Computed values

Crystal & Space group & Case & Theory & Remark & Result \\
\hline
rearranged form of amorphous HfO2 with F, after adsorbing 6.7 HF per nm² & - & removal of one surface atom as H2O(g), 1.20 nm² cell & r²SCAN+rVV10 & not checked against measurements; a rebuilt layer, which a real surface needn't reach; an upper bound; one patch of a glass that a learned potential made & removal energy at the easiest site found, with any ligands taken from the surface 1.33 eV \\
isolated neutral Al–Si atom pair & - & lowest electronic state found, relative to the separate atoms & scalar-relativistic ωB97M-V & not checked against measurements & potential energy of interaction with the atoms 0.9 Å apart 72.29 eV; potential energy of interaction with the atoms 1 Å apart 49.34 eV; potential energy of interaction with the atoms 1.1 Å apart 34.59 eV; potential energy of interaction with the atoms 1.2 Å apart 24.54 eV; potential energy of interaction with the atoms 1.3 Å apart 17.26 eV; potential energy of interaction with the atoms 1.4 Å apart 11.62 eV \\
rearranged form of amorphous SiO2 with F & - & recoil ejection of O from the surface, kick along the outward normal to the O atom, which has 2 O-Si bonds to the surface and lies 0.80 Å below the highest atom, 1.45 nm² cell at 0 K & RPBE on r²SCAN geometries & not checked against measurements; a learned potential made the glass & vertical dissociation energy for removing a neutral oxygen atom at fixed geometry 8.69 eV \\
zincblende Si0.5Ge0.5 & - & Si monovacancy neighboring a Ge monovacancy, an ordered alloy, charge -3, spin 1/2, about C1 symmetry, nucleus: Si with 4 Ge at 2.41 to 2.45 Å, 5.69 Å from the atom with the most spin & HSE06 hybrid DFT & sensitive to the k-mesh; the isotropic part lacks core polarization & smallest-magnitude principal value of the ²⁹Si hyperfine tensor -31.5 MHz; intermediate-magnitude principal value of the ²⁹Si hyperfine tensor -32.8 MHz; ²⁹Si principal hyperfine coupling constant of largest magnitude -47.7 MHz \\
2L-SnSe2 (antiparallel, AbC AcB → AbC BaC sliding) & - & under a vertical pressure of 2 GPa, sites lettered from the bottom, anions in capitals & rev-vdW-DF2 & not checked against measurements & in-plane lattice constant held at the single-layer value 3.838 Å; change in the vacuum-to-vacuum electric potential difference, top minus bottom -90.2 mV; half the magnitude of the change in 2D out-of-plane polarization on switching 0.399 pC/m; 2D elastic tensor component C11 of one layer 62.0 N/m; 2D elastic tensor component C12 of one layer 14.7 N/m \\
the gas-phase dissociation AuMe2(PMe3) → AuMe2 + PMe3 & - & - & ωB97M-V//ωB97X-D3(BJ) & not checked against measurements & dissociation energy at 0 K 1.12 eV \\
gas-phase dissociative electron attachment e⁻ + Zn(allyl)Me → Zn(allyl)⁻ + CH3 & - & - & B2GP-PLYP-D3(BJ)//ωB97X-D3(BJ) & not checked against measurements & thermochemical onset at 0 K 1.80 eV \\
tetragonal niobium trialuminide & #139 & F interstitial migration, in the fastest direction, within the (001) plane & RPBE + harmonic transition-state theory on rescaled r²SCAN geometries and vibrations & not checked against measurements; a lower path may have been missed; the barrier differs much at the rougher settings that chose the path & common logarithm of the diffusion constant in m² s⁻¹ at 100 °C -10.9; common logarithm of the diffusion constant in m² s⁻¹ at 400 °C -9.0; common logarithm of the diffusion constant in m² s⁻¹ at 800 °C -8.1; diffusion activation energy Q (from the slope of the Arrhenius plot at 400 °C) 0.32 eV; common logarithm of the diffusion frequency factor D₀ in m²/s at 400 °C -6.6 \\